rev-vdW-DF2 predicts that the band of the antisymmetric deformation of CH3 bonded to Si (4 modes per cell) at the reacting site after the step O-H* + SiMe2(NMe2)2 → O-SiMe2(NMe2)* + HNMe2 on hydroxylated α-cristobalite SiO2(101) (single silanols, 4.9 OH/nm²) (in-plane cell area of 1.6 nm²) (remark: such values missed their lab check in r2SCAN+rVV10; the product may have lower forms) has a harmonic wavenumber (intensity-weighted mean) of 1406 cm-1.
ωB97X-D3(BJ) gives gaseous [(CuF)2]⁻ (doublet, anion of: copper monofluoride dimer) a harmonic wavenumber (mode 1 of 6 in ascending order) of 57 cm-1, a harmonic wavenumber (mode 2 of 6 in ascending order) of 138 cm-1, a harmonic wavenumber (mode 3 of 6 in ascending order) of 159 cm-1, a harmonic wavenumber (mode 4 of 6 in ascending order) of 316 cm-1, a harmonic wavenumber (mode 5 of 6 in ascending order) of 422 cm-1 and a harmonic wavenumber (mode 6 of 6 in ascending order) of 572 cm-1.
RPBE at r2SCAN's lattice predicts that the complex formed by selenium at a substitutional site and nitrogen at a substitutional site (Se_Si–N_Si) in diamond cubic Si (space group Fd-3m) (charge 0, C3v symmetry, local vibrational mode: the only one, 2-fold degenerate) has a harmonic wavenumber (64-site cell, one k-point) of 642 cm-1.
PBEsol at r2SCAN's lattice gives a fluorine interstitial defect (F_i) in 4H-SiC (space group P63mc) (4H polytype, charge -1, C3v symmetry, local vibrational mode: the 2nd highest of 2 found about its light atoms, mostly of atoms other than the defect's F, 2-fold degenerate, in a phonon gap) (remark: its lab check passed, but had no case like this; further local modes may be missing) a harmonic wavenumber of 701 cm-1.
HSE06 at r2SCAN's lattice predicts that the complex formed by a hydrogen interstitial defect and carbon substituting for oxygen (H_i–C_O) in monoclinic ZrO2 (space group P21/c) (charge +1, at a 3-fold site of O, C1 symmetry, local vibrational mode: the 3rd highest of 3, mainly a stretch of O-C) (remark: its lab check passed, but had no case like this) has a harmonic wavenumber of 908 cm-1.
PBEsol at r2SCAN's lattice gives the complex formed by the nitrogen vacancy and carbon substituting for nitrogen (V_N–C_N) in beta-Si3N4 (charge 0, Cs symmetry, local vibrational mode: the only one, mainly a stretch of Si-C) a harmonic wavenumber of 1181 cm-1.
DFT-PBEsol predicts that the band of the torsion of CH3 bonded to N (mixed with the skeletal bend at Hf bonded to Ge and three N; 3 modes per cell) at the reacting site after the step Ge-H* + Hf(NMe2)4 → Ge-Hf(NMe2)3* + HNMe2 on H/Ge(100)-(2×1) at 1 ML coverage (one H on each dimerized Ge) (in-plane cell area of 1.3 nm²) (remark: the product may have lower forms) has a harmonic wavenumber (intensity-weighted mean) of 297 cm-1.
HSE06 at r2SCAN's lattice predicts that the complex formed by a hydrogen interstitial defect and the gallium vacancy (H_i–V_Ga) in α-GaN (charge -1, C1 but nearly Cs symmetry, local vibrational mode: the 3rd highest of 4, a bend or wag of H across its bond to N) has a harmonic wavenumber of 1009 cm-1.